First-principles data

HSE06+D3 run on HgCl (I4/mmm) finished: calculated band gap = 3.7 eV [measured: band gap = 3.5 eV]
MS-B86bl run on Co-Ag-Al compound Co3AgAl4 (Im-3m) (remark: doubtful) finished: formation energy = -0.4 eV per atom